compound	space group	method	V/N [Å^3/atom]
NaFeAlH$_6$	F-43m	DFT (r2SCAN)	8